DFT results

a single B adatom on Pt(111) by r2SCAN+rVV10 (remark: the program warned about an electronic state) → nearest Pt neighbor distance at the minimum-energy binding site 1.96 angstrom, adatom z coordinate at its ground-state site, with the clean surface's topmost atom at z = 0 1.05 angstrom, Bader charge in the ground-state adsorption site 0.90 e, absolute value of the Hirshfeld-projected spin moment on the adatom, most stable site 0.00 μ_B, hcp versus fcc hollow energy difference, hcp minus fcc 0.011 eV